Calculated properties

crystal & space group & case & method & remark & result \\
\hline
HfZrO4 & Pc & magnesium–carbon complex (Mg_{Hf}–C_{O}), ordered alloy, lowest-energy configuration for each charge state & HSE06 & the supercell may bias an open shell's anisotropy; not checked against measurements & formation energy change ΔE_form at the VBM for defect charge -1 and a -1.5% hydrostatic change in cell volume 113 meV; formation energy change ΔE_form at the VBM for defect charge -1 and a +1.5% hydrostatic change in cell volume -122 meV; strain-induced shift in formation energy under -2% in-plane biaxial strain on (001), q = -1, EF = E_VBM -54 meV; ΔE^f (q = -1, EF = Ev, σ ∥ [100], ε = -1%) -71 meV; ΔE^f (q = -1, EF = Ev, σ ∥ [100], ε = +1%) 55 meV \\
monoclinic HfO2 & P21/c & Sc on Hf's site next to Sc on Hf's site, in its lowest form at each charge & HSE06 & not checked against measurements & formation energy change ΔE_form of the defect in charge state 0 for a -1.5% hydrostatic change in cell volume 3 meV; formation energy change ΔE_form of the defect in charge state 0 for a +1.5% hydrostatic change in cell volume 11 meV; formation energy at -2% (001) biaxial strain relative to the unstrained crystal, q = 0 30 meV; formation energy at +2% (001) biaxial strain relative to the unstrained crystal, q = 0 -76 meV; ΔE^f (q = 0, σ ∥ [100], ε = -1%) 28 meV; ΔE^f (q = 0, σ ∥ [100], ε = +1%) -27 meV \\
MgO & Fm-3m & boron–aluminum complex (B_{Mg}–Al_{Mg}), ground-state configuration in each charge state & HSE06 & not checked against measurements & formation energy change ΔE_form at the VBM for defect charge +2 and a -1.5% hydrostatic change in cell volume -5 meV; formation energy change ΔE_form at the VBM for defect charge +2 and a +1.5% hydrostatic change in cell volume -1 meV; change in defect formation energy at -2% biaxial strain in the (001) plane, most favorable orientation, charge state +2, Fermi level at the VBM 21 meV; change in defect formation energy at +2% biaxial strain in the (001) plane, most favorable orientation, charge state +2, Fermi level at the VBM 2 meV; ΔE_form (-1% strain, uniaxial stress ∥ [110], q = +2, EF at VBM, most stable orientation) 20 meV; ΔE_form (+1% strain, uniaxial stress ∥ [110], q = +2, EF at VBM, most stable orientation) 60 meV \\